Within DFT (PBEsol), Cu2AlBSe4 (I-4) is found to have a formation energy per atom of -0.35 eV atom⁻¹.
Within PET-OMAD-S (machine-learned potential), CdHgTe2 (P-4m2) (at 8 GPa) is found to have a V/N of 30.0 Å³ per atom.
HfIrCu (Cmcm) (+0.8% biaxial strain in the (010) plane) was studied in PET-OMat-S (machine-learned potential), where its minimum optical phonon frequency ω_min at the Γ point (imaginary modes negative) equals 81.24 1/cm.
Within revTPSS, Cs2Li2SnO4 (C2/m, monoclinic) (fixed Rb2Li2SnO4 cell) is found to have a calculated Eg of 3.45 eV.
γ-dimagnesium silicate was studied in HSE06+BSE, where its exciton binding energy (lowest direct state) equals 0.624 eV and its refractive index n at 589 nm with electron-hole interaction equals 1.742. As measured, Mg2SiO4 (olivine) has a refractive index of 1.651 (at 589 nm, mean index).
K3TeO4Cl (P-43m, cubic) was studied in DFT (PBEsol) (remark: doubtful), where its hole eff. mass (directional harmonic avg.) equals 7.367 mₑ.
B5Bi2As2Sb (R3m, rhombohedral) (+1% biaxial strain parallel to (0001)) was studied in DFT (r2SCAN), where its minimum optical phonon frequency ω_min at the Γ point (imaginary modes negative) equals 51.69 1/cm.
NaAg3Cl2I2 (C2) was studied in DFT (PBEsol), where its V/N equals 30.2 Å³ per atom.